Computed values

compound  space group  functional  remark  formation energy [eV per atom]
AuLu3O6  P-1  DFT-r2SCAN  -  -3.0
Al9Mo2Ti  Fmmm  vdW-DF3-opt1  -  -0.3
ordered InSb0.25P0.75  Cm  AM05  doubtful: it includes the strain energy of another functional's geometry  -0.1
Mn8Co  I4/mmm  vdW-DF2  not the ground state; doubtful  0.0
SnHgS  P3m1  MS0  -  -0.2
NbPt2Cu  Pmmm  SCAN  doubtful: it includes the strain energy of another functional's geometry  -0.6
Au4Se4IBr3  P1  DFT-HSE06  doubtful: it includes the strain energy of another functional's geometry  -0.2
MgCa4S5  Immm  DFT-HSE06  -  -2.2
Ti5Zr  P-62m  DFT-HSE06  doubtful: it includes the strain energy of another functional's geometry  0.0
Ni6Cu2C  Fm-3m  DFT-r2SCAN  -  0.0
MgHg2Se3  P63mc  BLYP+SOC  doubtful: it includes the strain energy of another functional's geometry  -0.5
BaMgTiSe4  P4/nbm  r2SCAN+SOC  -  -1.6
HfSb2  I4/mcm  DFT-HSE06  -  -0.5
Sr4NaB3N6  Im-3m  SG4  -  -1.0
Ga5B2As4Sb3  R3m  DFT (LDA)  doubtful: it includes the strain energy of another functional's geometry  0.1
SrCaNF  R3m  DFT-HSE06  -  -1.9